Crystal & Space group & System & Theory & Surface energy γ [J m-2] \\
\hline
InSi2P & Pmn21 & (010) surface & DFT-r2SCAN & 0.73 \\
PdSbAs (2 1 0) & P2$_{1}$3, No. 198 & - & DFT-r2SCAN & 0.94 \\
Ba-Sr-Hg-Sn compound BaSrHgSn & P4/nmm, No. 129 & (1 0 1) facet & DFT-r2SCAN & 0.49 \\
Be4Pd2Se5S & P-4m2 & (116) surface & DFT-r2SCAN & 0.62 \\